Simulation summary

NiVO₄ (C2/m), +3% uniaxial strain along [010], other dimensions held
functional: MACE-MPA-0 (machine-learned potential)
energy relative to the unstrained cell: 7.776 meV/atom
uniaxial stress, positive in tension: 6.685 GPa

TlNO₂ (P3₁21), -1.2% biaxial strain in the (0001) plane
functional: r²SCAN
energy relative to the unstrained cell: 1.033 meV/atom
mean in-plane stress, positive in tension: -0.567 GPa

Sc₂Ti₂Ir₃ (R3̄m), +3% uniaxial strain along [1-100]
functional: PET-MAD-S 1.6 (machine-learned potential)
energy relative to the unstrained cell: 7.628 meV/atom
uniaxial stress, positive in tension: 4.463 GPa

Ag₃SO₄F (P4̄3m), -1.2% biaxial strain in the (001) plane
functional: SevenNet-0 (machine-learned potential)
energy relative to the unstrained cell: 0.056 meV/atom
mean in-plane stress, positive in tension: -0.079 GPa

In₄Al₃NAs₆ (R3m), +4.5% biaxial strain in the (0001) plane, other dimensions held
functional: GAM
energy relative to the unstrained cell: 36.20 meV/atom
mean in-plane stress, positive in tension: 4.566 GPa

SrSi2-type BaSi₂, -0.75% biaxial strain in the (001) plane
functional: GGA-PBEsol
energy relative to the unstrained cell: 0.850 meV/atom
mean in-plane stress, positive in tension: -0.694 GPa

CuAu₅In₂ (Pmm2), -2% biaxial strain in the (010) plane
functional: GGA-PBEsol
energy relative to the unstrained cell: 3.846 meV/atom
mean in-plane stress, positive in tension: -1.509 GPa

Sn₃Si₆C (Imm2), +1% biaxial strain in the (001) plane
functional: r²SCAN
energy relative to the unstrained cell: 1.888 meV/atom
mean in-plane stress, positive in tension: 1.372 GPa

W₅Ta (P4/mmm), +2% biaxial strain in the (001) plane, other dimensions held
functional: EAM (force field)
energy relative to the unstrained cell: 25.16 meV/atom
mean in-plane stress, positive in tension: 11.88 GPa

Rh₂Pd₃ (R3̄m), +1.6% uniaxial strain along [1-100], other dimensions held
functional: PET-OMat-S (machine-learned potential)
energy relative to the unstrained cell: 3.273 meV/atom
uniaxial stress, positive in tension: 4.333 GPa

ZrPtSi (Pnma), -1% uniaxial strain along [001]
functional: PET-OMat-S+D3(BJ) (machine-learned potential)
energy relative to the unstrained cell: 1.495 meV/atom
uniaxial stress, positive in tension: -3.026 GPa

MoCo₂NiSi₅ (Cm), -0.5% uniaxial strain along [001]
functional: GFN1-xTB (tight binding)
energy relative to the unstrained cell: 0.064 meV/atom
uniaxial stress, positive in tension: -0.375 GPa

TcPdO₄ (P2₁/c), +3% biaxial strain in the (001) plane
functional: MACE-MPA-0 (machine-learned potential)
energy relative to the unstrained cell: 12.08 meV/atom
mean in-plane stress, positive in tension: 5.347 GPa

Cu₂O (Pn3̄m), +6.75% shear strain between [110] and [001]
functional: rigid-ion Morse (force field)
energy relative to the unstrained cell: 3.768 meV/atom
shear stress: 1.433 GPa

Y₂GaAlN₄ (C2/m), -0.5% uniaxial strain along [010]
functional: PET-OMAD-S (machine-learned potential)
energy relative to the unstrained cell: 0.130 meV/atom
uniaxial stress, positive in tension: -0.711 GPa

Ti7Ni6 (R-3m), +1.5% biaxial strain in the (0001) plane
functional: PET-OMat-S (machine-learned potential)
energy relative to the unstrained cell: 5.246 meV/atom
mean in-plane stress, positive in tension: 3.876 GPa

YCuO₃ (R3̄c), +0.8% biaxial strain in the (0001) plane
functional: SevenNet-l3i5 (machine-learned potential)
energy relative to the unstrained cell: 1.321 meV/atom
mean in-plane stress, positive in tension: 2.404 GPa

n = 2 Ruddlesden–Popper Sr₃Ti₂O₇, +1.5% biaxial strain in the (100) plane
functional: rigid-ion Morse (force field)
energy relative to the unstrained cell: 3.938 meV/atom
mean in-plane stress, positive in tension: 3.131 GPa

brookite TiO2 (Pbca), +1.5% biaxial strain in the (001) plane
functional: CHGNet 0.3.0 (machine-learned potential)
energy relative to the unstrained cell: 3.450 meV/atom
mean in-plane stress, positive in tension: 3.400 GPa

CdAl₂SnO₆ (P3̄m1), +2% biaxial strain in the (0001) plane, other dimensions held
functional: MACE-MPA-0+D3(BJ) (machine-learned potential)
energy relative to the unstrained cell: 10.10 meV/atom
mean in-plane stress, positive in tension: 6.605 GPa

CdTl4P4Se (R3m), +2.4% uniaxial strain along [1-100]
functional: r²SCAN
energy relative to the unstrained cell: 3.246 meV/atom
uniaxial stress, positive in tension: 1.629 GPa

Ca₂Ni₃As (R3̄m), +2.4% shear strain between [0001] and [11-20]
functional: PET-MAD-S 1.6 (machine-learned potential)
energy relative to the unstrained cell: 0.879 meV/atom
shear stress: 0.767 GPa

Zr₂Ti₅C₃N₄ (R3m), +2.4% biaxial strain in the (0001) plane, other dimensions held
functional: PET-OMat-S (machine-learned potential)
energy relative to the unstrained cell: 21.65 meV/atom
mean in-plane stress, positive in tension: 12.83 GPa

TiMo₃ (Fm3̄m), +3% biaxial strain in the (111) plane, other dimensions held
functional: MACE-MPA-0 (machine-learned potential)
energy relative to the unstrained cell: 40.33 meV/atom
mean in-plane stress, positive in tension: 12.84 GPa